Computed values

compound  space group  theory  plasma energy in r2SCAN, with any correction for spin-orbit coupling [eV]
Cu4 Sb4 Sr3  C2/m  the bands' velocities (r2SCAN, with PBEsol's spin-orbit correction)  1.93
Li1 Pt1  P$\bar{6}$m2  the bands' velocities (r2SCAN, with PBEsol's spin-orbit correction)  6.41
Sb1 Sc3 Te2  Immm  the bands' velocities (r2SCAN, with PBEsol's spin-orbit correction)  4.11
Au1 In2 Y1  I4/mmm  the bands' velocities (r2SCAN, with PBEsol's spin-orbit correction)  4.92
B2 C1 La1 Pt2  I4/mmm  the bands' velocities (r2SCAN, with PBEsol's spin-orbit correction)  4.33
Sb1 Sc2 Sn1  Cmcm  the bands' velocities (r2SCAN, with PBEsol's spin-orbit correction)  2.56
Hf1 N2 Ti1  P4/mmm  the bands' velocities (r2SCAN, with PBEsol's spin-orbit correction)  7.85
Ga1 Ta1 Zn2  P4/mmm  the bands' velocities (r2SCAN, with PBEsol's spin-orbit correction)  5.30
Hg1 Se2 Y3  Immm  the bands' velocities (r2SCAN, with PBEsol's spin-orbit correction)  2.84
Al1 Hf2 Si1  Amm2  the bands' velocities (r2SCAN, with PBEsol's spin-orbit correction)  4.21
C3 Hf2 Ti1  P$\bar{3}$m1  the bands' velocities (r2SCAN, with PBEsol's spin-orbit correction)  3.53
C4 Ta1 Ti4  I4/m  the bands' velocities (r2SCAN, with PBEsol's spin-orbit correction)  3.70
Hf1 N1 Ta2  P4/nmm  the bands' velocities (r2SCAN, with PBEsol's spin-orbit correction)  4.42
SrLa8Ir4  C2/m  the bands' velocities (r2SCAN, with PBEsol's spin-orbit correction)  1.64
TiPt8  I4/mmm  the bands' velocities (r2SCAN, with PBEsol's spin-orbit correction)  4.76
Nb5 W3  P4/mmm  the bands' velocities (r2SCAN, with PBEsol's spin-orbit correction)  6.96